Within r2SCAN with the gap of HSE06, with independent particles, BiGaO3 in Pcca is found to have an imaginary part of the film's refractive index at 532 nm of 0.00 and a thin-film refractive index (n) at λ = 532 nm of 2.21.

Sc2TiO5 in Pnma was studied in r2SCAN with the gap of HSE06, with independent particles, where its imaginary part of the film's refractive index at 532 nm equals 0.00 and its thin-film refractive index (n) at λ = 532 nm equals 2.19.

Within r2SCAN with the gap of HSE06, with independent particles, Tl2PbZrS4 in C2/c is found to have an imaginary part of the film's refractive index at 532 nm of 0.00 and a thin-film refractive index (n) at λ = 532 nm of 3.52.

Within r2SCAN with the gap of HSE06, with independent particles, ZnS in R3m is found to have an imaginary part of the film's refractive index at 532 nm of 0.00 and a thin-film refractive index (n) at λ = 532 nm of 2.39.

Ta2Sb4O11 in P-1 was studied in r2SCAN with the gap of HSE06, with independent particles, where its imaginary part of the film's refractive index at 532 nm equals 0.00 and its thin-film refractive index (n) at λ = 532 nm equals 2.33.

Within r2SCAN with the gap of HSE06, with independent particles, Al3BN4 in Cm is found to have an imaginary part of the film's refractive index at 532 nm of 0.00 and a thin-film refractive index (n) at λ = 532 nm of 2.09.

Within r2SCAN with the gap of HSE06, with independent particles, Ge(TeO3)2 in P2_1/c is found to have an imaginary part of the film's refractive index at 532 nm of 0.00 and a thin-film refractive index (n) at λ = 532 nm of 1.94.

Within r2SCAN with the gap of HSE06, with independent particles, CsGeTaS5 in P-1 is found to have an imaginary part of the film's refractive index at 532 nm of 0.47 and a thin-film refractive index (n) at λ = 532 nm of 2.72.